With HSE06, we obtain for C12H20CoN2O12 in C2/m (P = 1.5 GPa) a magnetic moment of 0.06 μB per atom.

Calculations on Bi8Te3 in R-3m (P = 8 GPa) with PBEsol yield a volume of 29.8 Å³ per atom.

Calculations on CsTiS2 in R3m with PBEsol yield a volume of 22.1 Å³ per atom.

Calculations on Ti2CoSi2 in P4/mbm with PBEsol yield a density of states within about 0.2 eV of the Fermi level of 0.508 states/eV per atom, a shear modulus (Hill average) of 121.3 GPa, a Young's modulus (Hill average) of 297.3 GPa, an elastic constant C11 of 315.9 GPa, an elastic constant C12 of 132.3 GPa and an elastic constant C13 of 109.4 GPa.